First-principles data

compound & space group & system & functional & result \\
\hline
GaHf3N2 & P6_3/mmc & - & r2SCAN+rVV10 & width of the photon-energy range with indefinite permittivity 0.00 eV; C*ab 6; CIE 1976 lightness (L*) 83; CIE a* -4; CIELAB b* 4; smallest principal value of ħω_p 3.00 eV \\
VGe & Cmcm & NSP calculation & r2SCAN meta-GGA & heat of formation 0.0 eV/atom \\